Calculated properties

At the r2SCAN level, an In atom (bonded to 5 O; 3.70 Å from the defect) at an O vacancy (charge 0; the missing O was bonded to 2 In, 1 Ga and 1 Zn; nearest metals Zn at 1.5 Å, Ga at 1.6 Å, In at 2.7 Å, In at 2.7 Å and Zn at 3.2 Å) in a-InGaZnO (In:Ga:Zn = 2:1:2) (remark: not checked against measurements; a learned potential made the glass; with the core hole its sign may differ) shows an initial-state indium 1s core-electron binding energy minus its mean value in the film without defects of -0.09 eV and a ΔEB(In 1s, initial state) with respect to the same site in the defect-free cell of 0.15 eV. At the r2SCAN level, an In atom (bonded to 5 O; to 6 O without the defect; 3.76 Å from the defect) at an O vacancy (charge +2; the missing O was bonded to 2 In and 1 Zn; nearest metals Zn at 2.1 Å, In at 2.5 Å, In at 2.5 Å, Zn at 2.6 Å and In at 3.4 Å) in amorphous In-Zn oxide (In:Zn = 5:1) (remark: not checked against measurements; a learned potential made the glass; without the cell's charged background, about 0.2 eV higher per unit of positive charge; with the core hole its sign may differ) shows an initial-state indium 1s core-electron binding energy minus its mean value in the film without defects of -0.14 eV and a ΔEB(In 1s, initial state) with respect to the same site in the defect-free cell of 0.04 eV. According to r2SCAN, an In atom (bonded to 6 O; 2.93 Å from the defect) at interstitial H (charge +1; as a hydroxyl; nearest metals In at 2.5 Å, Ga at 2.6 Å, In at 2.6 Å, Ga at 2.8 Å and In at 2.8 Å) in non-crystalline In-Ga oxide of metal composition In:Ga = 2:1 (remark: not checked against measurements; a learned potential made the glass; without the cell's charged background, about 0.2 eV higher per unit of positive charge; with the core hole its sign may differ) has an initial-state indium 1s core-electron binding energy minus its mean value in the film without defects of -0.26 eV and a ΔEB(In 1s, initial state) with respect to the same site in the defect-free cell of 0.02 eV. According to r2SCAN, an In atom (bonded to 5 O; to 6 O without the defect; 2.44 Å from the defect) at an O vacancy (charge 0; the missing O was bonded to 3 In and 1 Ga; nearest metals In at 1.7 Å, Ga at 2.1 Å, In at 2.3 Å, In at 2.4 Å and Ga at 3.0 Å) in non-crystalline In-Ga oxide of metal composition In:Ga = 1:2 (remark: not checked against measurements; a learned potential made the glass; with the core hole its sign may differ) has an initial-state indium 1s core-electron binding energy minus its mean value in the film without defects of 0.84 eV and a ΔEB(In 1s, initial state) with respect to the same site in the defect-free cell of 0.51 eV.